Calculated properties

[DFT (PBEsol)] trigonal Y2ZnGa3 (space group P3m1, No. 156): elastic constant C33 = 91.33 GPa, elastic constant C44 = 72.19 GPa, Drude plasma energy (mean over directions) = 3.596 eV, Drude plasma energy (in the basal plane) = 3.835 eV, Drude plasma energy (along c) = 3.062 eV, resistivity times mean free path, ρλ (mean over directions) = 17.04 10⁻¹⁶ Ω m²
[DFT (PBEsol)] hexagonal AuCuGa2O4 (space group P-6m2, No. 187): elastic constant C33 = 476.6 GPa, elastic constant C44 = 29.88 GPa, Poisson's ratio (Hill average) = 0.342, longitudinal speed of sound in a polycrystal = 5.473 km/s, transverse speed of sound in a polycrystal = 2.682 km/s, elastic Debye temperature = 398.1 K
[DFT (PBEsol)] tetragonal Mg2Cd3Te5 (space group I-4m2, No. 119): elastic constant C33 = 48.56 GPa, elastic constant C44 = 17.88 GPa, Poisson's ratio (Hill average) = 0.351, longitudinal speed of sound in a polycrystal = 3.360 km/s, transverse speed of sound in a polycrystal = 1.609 km/s, elastic Debye temperature = 166.4 K
[DFT (PBEsol)] rhombohedral NaCa2CsCl6 (space group R3, No. 146): elastic constant C33 = 35.17 GPa, elastic constant C44 = 12.25 GPa, Poisson's ratio (Hill average) = 0.318, longitudinal speed of sound in a polycrystal = 3.850 km/s, transverse speed of sound in a polycrystal = 1.990 km/s, elastic Debye temperature = 216.4 K
[CAM-B3LYP+SOC] rhombohedral Y2Sc2AlN5 (space group R3m, No. 160): elastic constant C33 = 447.9 GPa, elastic constant C44 = 128.6 GPa, Poisson's ratio (Hill average) = 0.252, longitudinal speed of sound in a polycrystal = 8.541 km/s, transverse speed of sound in a polycrystal = 4.920 km/s, elastic Debye temperature = 710.1 K
[DFT (r2SCAN)] tetragonal BaSr4Ca (space group P4/mmm, No. 123): elastic constant C33 = 15.68 GPa, elastic constant C44 = 11.77 GPa, Poisson's ratio (Hill average) = 0.294
[DFT (PBEsol)] trigonal MgRh3In2 (space group P-3m1, No. 164): elastic constant C33 = 298.7 GPa, elastic constant C44 = 69.71 GPa, Drude plasma energy (mean over directions) = 4.189 eV, Drude plasma energy (in the basal plane) = 4.613 eV, Drude plasma energy (along c) = 3.175 eV, resistivity times mean free path, ρλ (mean over directions) = 21.95 10⁻¹⁶ Ω m²
[DFT (r2SCAN)] rhombohedral Sr2NiCu (space group R3m, No. 160): elastic constant C33 = 35.80 GPa, elastic constant C44 = 5.02 GPa, Poisson's ratio (Hill average) = 0.312, longitudinal speed of sound in a polycrystal = 3.156 km/s, transverse speed of sound in a polycrystal = 1.649 km/s, elastic Debye temperature = 176.9 K